DFT results

At the MACE-MPA-0 (machine-learned potential) level, LiNaAg2O2 (C2/c) (remark: doubtful: the cell and its end members may not have kept one structure) shows a mixing enthalpy with respect to Ibam LiAg3O2 and Ibam LiNa3O2 of -71.05 meV per atom.
At the GGA-PBE level, Li2Na5AgO4 (C2/m) (remark: doubtful: the cell and its end members may not have kept one structure) shows a mixing enthalpy with respect to Ibam LiAg3O2 and Ibam LiNa3O2 of -53.65 meV per atom.